Calculated properties

Calculations on an O atom (bonded to 2 In and 2 Zn; 3.78 Å from the defect) at an O vacancy holding one H (charge +1; as H on metal; the missing O was bonded to 2 In and 1 Ga; nearest metals Ga at 1.8 Å, In at 2.3 Å, In at 2.4 Å, Ga at 3.3 Å and Zn at 3.4 Å) in InGaZnO4 (amorphous, low density, 4.75 g/cm³) with LAK on r²SCAN geometries (remark: such values missed their lab check; a learned potential made the glass) yield a NQCC C_Q for ¹⁷O of 3.86 MHz.